Computed values

tetragonal Ca1 H5 La1 (space group P4/mmm, no. 123) by DFT-r2SCAN => volume 11.7 Å^3/atom
tetragonal Ca2 O4 V1 (space group P4$_{2}$/ncm, no. 138) by r²SCAN+U => volume 12.1 Å^3/atom
double perovskite Ba$_{2}$LuSbO$_{6}$ by DFT-r2SCAN => O$_{2}$ release energy 6.69 eV per molecule, first-step weight loss due to O$_{2}$ release 8.0 %
rhombohedral ordered Cs$_{0.5}$Li$_{0.5}$GaBr$_{3}$ (space group R3, no. 146) by DD-RSH-CAM with spin-orbit coupling => computed band gap 5.26 eV